{"compound": "BiO8V2Y", "space_group": "I-4m2", "method": "mBEEF", "mixing enthalpy with respect to I41/amd BiVO4 and I41/amd YVO4 [meV atom⁻¹]": 4.116}